We ran r2SCAN+rVV10 with HSE06 band edges on F-43m BN(110) on Pmc21 AlGaN2(100) [wurtzite (11-20)] and found that its valence offset (film less substrate) is -0.285 eV and its conduction offset (film less substrate) is 1.12 eV.